Calculated properties

Within LDA, the (110) surface of ZrAg5 in P4/mmm (4.1 Å film) (remark: doubtful) is found to have a N(E) within ~0.2 eV of EF of 0.851 states/eV per atom.
Within r²SCAN, monoclinic CaAlGeO4F in C2/c is found to have a cell volume per atom of 11 Å³/atom.
Within r²SCAN, an orthorhombic LaCoAl(100) slab in Pbcm (slab thickness = 11.1 Å) is found to have a workfunction of 2.2 eV.
A neutral vacancy on the lithium sublattice (V_Li) (9-fold site) in hexagonal lithium antimonide in P63/mmc ((0001) biaxial strain ε = +2.4%, 24-atom cell, Sb-rich limit) was studied in WC (remark: doubtful: it includes the strain energy of another functional's geometry), where its formation enthalpy equals 0.9 eV.
Within GGA-PBEsol, a (110) film of TaNiAl2 (about 8 Å thick (on the ordered crystal's own axes), with Ti for the outermost Al) is found to have a mean distance to the closest neighbouring atom of 2.515 Å, a distance between the outermost atomic planes of 6.346 Å and a nearest-neighbour distance from a substitution site to the rest of the slab of 2.520 Å.
A neutral vacancy on the gallium sublattice (V_Ga) (next to 1 Ga and 2 Si) in monoclinic Ba3Ga4Si2 in C2/m (vs. pure elements, 27 atoms/cell) was studied in HSE (remark: doubtful: it includes the strain energy of another functional's geometry), where its formation enthalpy equals 1.9 eV.
orthorhombic ordered In0.6Al0.2Ga0.2P in C2221 was studied in GFN1-xTB (tight binding), where its bulk elastic modulus equals 71 GPa.
Within BLYP, the (010) surface of Bi3AsTe3 in P21/m (4.3 Å film) is found to have a theoretical band gap of 0.4 eV.
Within r²SCAN, a neutral gallium antisite on the calcium site (Ga_Ca) in tetragonal CaPtPdGa2 in P4/nmm (calculated in a cell of 30 atoms) is found to have an average outward displacement of the defect's nearest neighbors of -0.010 Å and a largest host-atom relaxation distance of 0.255 Å.
Within r²SCAN, a tetragonal SrSc2In3(101) slab in P4/mmm (slab thickness = 13.8 Å) is found to have a γ_surf of 1.0 J m-2.
Within HSE, a neutral Mg-on-Ba antisite in Ba2MgGa4Al3 in P-4m2 (30-atom cell) is found to have a N(E) within ~0.4 eV of EF of 0.281 states/eV per atom.
Within HSE, a neutral vacancy on the gold sublattice (V_Au) in hexagonal SrAuSi in P63/mmc (vs. pure elements, 24 atoms/cell) (remark: doubtful: it includes the strain energy of another functional's geometry) is found to have a formation enthalpy of 2.2 eV.
Within HSE, a hexagonal ordered Ta0.5Nb1.5CN(11-20) slab in P-6m2 (slab thickness = 6.0 Å) (remark: doubtful: it includes the strain energy of another functional's geometry) is found to have a γ_surf of 3.1 J m-2.
Within r²SCAN, hafnium substituting for titanium (Hf_Ti) in trigonal zinc hexafluorotitanate in P-31c (1/6 substitution) is found to have a theoretical widest gap in the density of states around EF of 4.581 eV and a theoretical energy separation between the highest filled and lowest empty states of 4.581 eV.
Within optB88-vdW, a hexagonal PdCu2Sn2(11-20) slab in P-6m2 (slab thickness = 4.4 Å) (remark: doubtful: it includes the strain energy of another functional's geometry) is found to have a γ_surf of 0.8 J m-2.
Within GGA-PBEsol, Si substituting for Ge in Fe12CoGe3 in Pm-3m (1 in 6) is found to have a lattice parameter along the a axis of 5.614 Å, an average nearest-neighbor distance at the 8-coordinate dopant site of 2.404 Å and a change in average atomic volume of -0.679 %.